Simulation summary

dissociation of Zn(acac)* into Zn* and acac* on Ru(0001), acac: acetylacetonate / harmonic transition-state theory on RPBE//rev-vdW-DF2 (remark: the saddle has no imaginary mode on a rigid slab) / base-10 logarithm of the forward reaction rate constant in s⁻¹ at 200 °C: 12.0 / base-10 logarithm of the forward reaction rate constant in s⁻¹ at 300 °C: 12.1 / base-10 logarithm of the forward reaction rate constant in s⁻¹ at 400 °C: 12.2 / log10 of the reverse rate constant in s⁻¹ at 300 °C, per site at unit coverages: 8.7
H-transfer step from adsorbed CNH to the Mo(110) surface, CNH* → CN* + H* / harmonic transition-state theory on rev-vdW-DF2 (remark: this method missed its lab check on barriers) / base-10 logarithm of the forward reaction rate constant in s⁻¹ at 200 °C: 4.6 / base-10 logarithm of the forward reaction rate constant in s⁻¹ at 300 °C: 6.1 / base-10 logarithm of the forward reaction rate constant in s⁻¹ at 400 °C: 7.2 / log10 of the reverse rate constant in s⁻¹ at 300 °C, per site at unit coverages: -1.4